{"formula": "MgLaYAl", "sg": "P4_2/mmc, #131", "xc": "HSE03", "N(E) within ~0.4 eV of E_F [states/eV per atom]": 0.657}
{"formula": "Sc3NiGa2Al3", "sg": "P-62m, #189", "xc": "PBEsol", "volume per atom [Å³ per atom]": 16.7}
{"formula": "CaIn2BaCl6", "sg": "R3", "xc": "r2SCAN", "computed band gap [eV]": 3.98}
{"formula": "Al6TeO12", "sg": "R-3, #148", "xc": "r2SCAN", "volume per atom [Å³ per atom]": 9.0}